Simulation summary

Task: estimate the r²SCAN result for the W-Cu-Al compound W2CuAl5 (P-4m2).
Answer: calculated band gap 0.00 eV

Task: estimate the r²SCAN+rVV10 result for Zn4SeS3 (P-43m).
Answer: magnetic moment 0.00 μB per atom

Task: estimate the r²SCAN result for the (011) face of cobalt copper germanide Co2CuGe2 (Pmma).
Answer: work function 4.76 eV

Task: estimate the r²SCAN result for Zn7Cd8NbSi16P32 (C2).
Answer: largest atomic moment 1.27 μB and magnetisation 0.03 T